Calculated properties

Within r²SCAN+rVV10, a stack of MoS2, MoS2 and WS2 (bottom to top) in AbA BaB AbA stacking (sites lettered from the bottom, anions in capitals, strained to a common lattice) (remark: not checked against measurements) is found to have an areal density of electrons transferred upward from layer 1 to layer 2 of -0.07 ×10¹² cm⁻² and an areal density of electrons transferred upward from layer 2 to layer 3 of -0.87 ×10¹² cm⁻².

a stack of MoSe2, MoSe2 and WSe2 (bottom to top) in AbA BcB CbC stacking (site letters run upward, cations lowercase and anions uppercase, layers constrained to equal in-plane lattice constants) was studied in r²SCAN+rVV10 (remark: not checked against measurements), where its areal density of electrons transferred upward from layer 1 to layer 2 equals 1.42 ×10¹² cm⁻² and its areal density of electrons transferred upward from layer 2 to layer 3 equals -0.96 ×10¹² cm⁻².